Calculated properties

| Formula | Symmetry | Case | Functional | ε∞ (IPA) |
|---|---|---|---|---|
| HeAlF3 | No. 221 | gap: HSE06, wavelength: 157, thickness: 500 | r2SCAN+rVV10 with independent particles and HSE06's gap | 1.86 |
| LuTlF6 | No. 174 | gap: HSE06, wavelength: 589, thickness: 500 | r2SCAN+rVV10 with independent particles and HSE06's gap | 2.70 |
| AlSiP | No. 62 | gap: HSE06, wavelength: 589, thickness: 500 | r2SCAN with independent particles and HSE06's gap | 8.95 |
| ScHoS3 | No. 155 | gap: HSE06, wavelength: 589, thickness: 500 | PBE with independent particles and HSE06's gap | 6.65 |
| TaLi2KO4 | No. 40 | gap: HSE06, wavelength: 589, thickness: 500 | r2SCAN with independent particles and HSE06's gap | 2.91 |
| Au3Cs3Sb2 | No. 166 | gap: HSE06, wavelength: 589, thickness: 500 | r2SCAN+rVV10 with independent particles and HSE06's gap | 8.02 |
| K2Mg2BiSb | P4/nmm | gap: HSE06, wavelength: 589, thickness: 500 | r2SCAN with independent particles and HSE06's gap | 8.06 |
| AsN3S20Cl4 | No. 1 | gap: HSE06, wavelength: 589, thickness: 500 | r2SCAN+D4 with independent particles and HSE06's gap | 4.31 |
| PbHfO3 | R3c | gap: HSE06, wavelength: 589, thickness: 500 | r2SCAN with independent particles and HSE06's gap | 5.23 |
| Ti2HfN3Br3 | No. 59 | gap: HSE06, wavelength: 589, thickness: 500 | r2SCAN+D3 with independent particles and HSE06's gap | 6.45 |
| PdBaF6 | No. 166 | gap: HSE06, wavelength: 589, thickness: 500 | r2SCAN+rVV10 with independent particles and HSE06's gap | 2.98 |
| CuSi2P3 | No. 9 | gap: HSE06, wavelength: 589, thickness: 500 | r2SCAN with independent particles and HSE06's gap | 11.65 |
| Ag5Hg2Cl9 | C2/m | gap: HSE06, wavelength: 589, thickness: 500 | r2SCAN with independent particles and HSE06's gap | 3.96 |
| LiCaVO4 | I212121 | gap: own, wavelength: 589, thickness: 500 | r2SCAN+U with independent particles and r2SCAN+U's gap | 4.11 |
| ThLa2BaO6 | No. 164 | gap: HSE06, wavelength: 589, thickness: 500 | r2SCAN with independent particles and HSE06's gap | 4.06 |
| WLuN3 | No. 161 | gap: HSE06, wavelength: 589, thickness: 500 | r2SCAN+rVV10 with independent particles and HSE06's gap | 10.15 |
| Cs2TlScF6 | I4/m | gap: HSE06, wavelength: 589, thickness: 500 | r2SCAN with independent particles and HSE06's gap | 2.59 |
| KAs4O6N3 | No. 191 | gap: HSE06, wavelength: 589, thickness: 500 | r2SCAN+rVV10 with independent particles and HSE06's gap | 3.61 |